Simulation summary

a free-standing (-101) film of 8 cation layers cut from monoclinic (P21/c) Hf0.5Zr0.5O2, Hf and Zr in alternate planes, with 5 H2O taken up on each face per 35 Å² cell | r²SCAN+rVV10 (remark: not checked against measurements) | mean bond length of O bound to 3 cations (at the surface) 2.12 Å | mean Bader charge of O bound to 3 cations (at the surface) -1.31 e | mean bond length of OH bound to 1 cation (at the surface) 2.13 Å | mean Bader charge of OH bound to 1 cation (at the surface) -0.69 e | mean bond length of OH bound to 2 cations (at the surface) 2.20 Å | mean Bader charge of OH bound to 2 cations (at the surface) -0.71 e
a free-standing (101) film of 5 cation layers cut from tetragonal (P42/nmc) ZrO2, indexed on a 3.6 × 3.6 × 5.2 Å cell, with 4 × (O replaced by 2 F) on each face per 45 Å² cell | r²SCAN+rVV10 (remark: not checked against measurements; it may have no barrier to the lower form; only metastable) | mean bond length of O bound to 3 cations (at the surface) 2.12 Å | mean Bader charge of O bound to 3 cations (at the surface) -1.29 e | mean bond length of O bound to 4 cations (at the surface) 2.25 Å | mean Bader charge of O bound to 4 cations (at the surface) -1.34 e
a free-standing (-101) film of 8 cation layers cut from monoclinic (P21/c) HfO2, with 2 H2O taken up on each face per 35 Å² cell | r²SCAN+rVV10 (remark: not checked against measurements) | mean bond length of O bound to 3 cations (at the surface) 2.09 Å | mean Bader charge of O bound to 3 cations (at the surface) -1.31 e | mean bond length of OH bound to 1 cation (at the surface) 2.00 Å | mean Bader charge of OH bound to 1 cation (at the surface) -0.68 e | mean bond length of OH bound to 2 cations (at the surface) 2.23 Å | mean Bader charge of OH bound to 2 cations (at the surface) -0.69 e